Simulation summary

molybdenite (MoS2) [P63/mmc], S_i, growth conditions giving the lowest defect formation energy / r²SCAN+rVV10 with HSE06 band edges (remark: further charges may be stable; The perfect crystal gains by a distortion that a defect or a carrier set off in another calculation, so it is probably unstable at 0 K, and these numbers are for the undistorted form) / formation energy in the 0 charge state with the Fermi level at the valence band maximum 2.72 eV / formation energy in the -1 charge state with the Fermi level at the valence band maximum 4.36 eV
IrAl4Ge [I41/amd], (001) surface, ending in half a plane of Al over IrGe / r2SCAN / isotropic surface stress f (tensile positive) 1.2 N/m